Calculated properties

NH3 on α-cristobalite SiO2(101) with 4.9 Cl/nm², associative (non-dissociative) adsorption at 0.61 nm⁻²
functional: CCSD(T)-corrected RPA+rSE//r2SCAN+rVV10
remark: not checked against measurements
adsorption energy E_ads (negative = exothermic): -0.25 eV